Calculations on WMoC (P21/c) with DFT-r2SCAN yield an ε″ (interband, 3 eV) of 18 and an ε″ (interband, 5 eV) of 13.
Calculations on ZrIrPt2 (#123) with DFT-r2SCAN yield an ε″ (interband, 0.5 eV) of 17, an ε″ (interband, 0.75 eV) of 26, an ε″ (interband, 1 eV) of 24, an ε″ (interband, 1.25 eV) of 26, an ε″ (interband, 1.5 eV) of 25 and an ε″ (interband, 2 eV) of 21.
Calculations on Pt9CuSb2 (P4/mmm) with DFT-r2SCAN yield an ε″ (interband, 3 eV) of 20 and an ε″ (interband, 5 eV) of 6.7.
With DFT-r2SCAN, we obtain for Sc6Ni2Rh (#71) an ε″ (interband, 0.5 eV) of 59, an ε″ (interband, 0.75 eV) of 40, an ε″ (interband, 1 eV) of 27, an ε″ (interband, 1.25 eV) of 29, an ε″ (interband, 1.5 eV) of 27 and an ε″ (interband, 2 eV) of 24.
With DFT-r2SCAN, we obtain for Mg2HfIr3 (Cmmm) an ε″ (interband, 3 eV) of 10 and an ε″ (interband, 5 eV) of 12.
With DFT-r2SCAN, we obtain for ZrCu3Ga (P21/m) an ε″ (interband, 3 eV) of 15 and an ε″ (interband, 5 eV) of 9.8.
Calculations on TaB3 (C2/m) with DFT-r2SCAN yield an ε″ (interband, 3 eV) of 13 and an ε″ (interband, 5 eV) of 10.
With DFT-r2SCAN, we obtain for Sr2Ca2Zn (#139) an ε″ (interband, 0.5 eV) of 65, an ε″ (interband, 0.75 eV) of 39, an ε″ (interband, 1 eV) of 20, an ε″ (interband, 1.25 eV) of 17, an ε″ (interband, 1.5 eV) of 9.9 and an ε″ (interband, 2 eV) of 4.2.